Calculated properties

Compound  Symmetry  Theory  Remark  Formation energy referenced to the Pm-3m phases of SrTiO3 and SrRuO3 [meV per atom]
Sr2TiRuO6  Fm-3m  SCAN  doubtful: it includes the strain energy of another functional's geometry  -25.66